TASK predicts that interstitial H near the interface of amorphous La2O3 on amorphous SiO2 (4.0 Å into the amorphous La2O3 from interface 1, bonded to 1 O at charge +2, bonded to 2 La at charge -1) (remark: one site in one model; a metastable level in HSE06; the H stays a proton, with its electrons on the stack's own atoms; a charge may be bound only by the small cell; the same calculation in HSE06 missed its lab check) has an ε(+1/0) − E_VBM, a-La2O3 of 3.84 eV.